Simulation summary

Compound	Symmetry	Method	Volume per atom [Å³/atom]
orthorhombic Fe4Co3Ni	Cmmm	MACE-MPA-0 (machine-learned potential)	12